Task: estimate the r2SCAN+rVV10 result for the etch step (*O)3SiF + HCl(g) → (*O)2SiClF + *OH (HCl breaking the Si-O back bond) on non-crystalline SiO2 with free OH at an areal density of 1.4 nm⁻² (at the Si that starts bonded to F at 1.58, O at 1.63, O at 1.63 and O at 1.65 Å, whose 1.65 Å bond breaks, 1.45 nm² cell) (remark: one patch of a glass that a learned potential made; one site of one small amorphous model; the surface is metastable, as it has a lower form).
Answer: HOMO level of the slab before the etch step (E_vac = 0) -8.04 eV and slab LUMO energy vs. vacuum before the reaction step -2.21 eV

Q: What does r2SCAN+rVV10 give for the etch step (*N)SiF3 + H(g) → *N• + SiHF3(g) (H• breaking the last Si-N back bond, from the Si side; once the site has reacted with 2 HF) on amorphous Si3N4 with 4.3 F and 4.3 NH per nm² (at a site with one Si that starts bonded to F at 1.57, F at 1.58, F at 1.58 and N at 1.67 Å, whose 1.67 Å bond breaks, 1.16 nm² cell) (remark: its edge-sharing tetrahedra may be unusually reactive; one patch of a glass that a learned potential made; one site of one small amorphous model; the surface is metastable, as it has a lower form)?
A: The highest occupied energy level of the slab relative to vacuum after the reaction step and removal of any gaseous product is -6.03 eV, the slab LUMO energy vs. vacuum after reaction, with any gas-phase product removed is -5.07 eV and the dipole moment change Δμz per cell (z pointing out of the surface, after minus before the step, any volatile product removed) is 0.10 e Å.

Q: What does r2SCAN+rVV10 give for H-terminated Si(111) (one H per top Si atom) with 5.2 HCl per nm² adsorbed (1.15 nm² cell) (remark: a rebuilt layer, which a real surface needn't reach; this method missed its lab check on level shifts)?
A: The Ev of the slab relative to E_vac is -5.61 eV and the LUMO energy of the slab with respect to the vacuum level is -4.17 eV.

Task: estimate the r2SCAN+rVV10 result for an inhibitor layer of trimethylamine (bound by NMe3 → NMe3*) on amorphous HfO2 with 6.7 OH per nm² (1.19 nm² cell, 0.8 molecules per nm²) (remark: one patch of a glass that a learned potential made; this layer may not form).
Answer: slab highest occupied molecular orbital (HOMO) energy, E − E_vac -5.35 eV and lowest unoccupied level of the slab relative to vacuum -1.02 eV

Q: What does r2SCAN+rVV10 give for an inhibitor layer of benzenethiol (bound by PhSH + OH* → C6H5S* + H2O) on amorphous Al2O3 surface with an OH density of 7.2 nm⁻² (1.11 nm² cell, 0.9 molecules per nm²) (remark: one patch of a glass that a learned potential made; the slab has a lower form)?
A: The slab highest occupied molecular orbital (HOMO) energy, E − E_vac is -5.63 eV and the lowest unoccupied level of the slab relative to vacuum is -2.43 eV.

Task: estimate the r2SCAN+rVV10 result for a full inhibitor layer of bis(dimethylamino)dimethylsilane (bound by SiMe2(NMe2)2 + H* → SiC4H12N* + C2H7N) on amorphous TiO2 surface with an OH density of 4.1 nm⁻² (1.46 nm² cell, 2.0 molecules per nm²) (remark: one patch of a glass that a learned potential made).
Answer: slab highest occupied molecular orbital (HOMO) energy, E − E_vac -5.00 eV and lowest unoccupied level of the slab relative to vacuum -3.66 eV

Q: What does r2SCAN+rVV10 give for the etch step (*Ge)2(*GeH)GeF + HF(g) + NH3(g) → (*Ge)(*GeH)GeF2 + *GeH + NH3(g) (HF breaking the Ge-Ge back bond, with NH3 as the proton's relay) on (2×1)-reconstructed Ge(100) surface with each dimer atom capped by a single H (1.28 nm² cell) (remark: its k-points omit Γ, so the gap may be too wide)?
A: The HOMO level of the slab before the etch step (E_vac = 0) is -5.22 eV, the slab LUMO energy vs. vacuum before the reaction step is -3.83 eV, the highest occupied energy level of the slab relative to vacuum after the reaction step and removal of any gaseous product is -5.46 eV and the slab LUMO energy vs. vacuum after reaction, with any gas-phase product removed is -4.05 eV.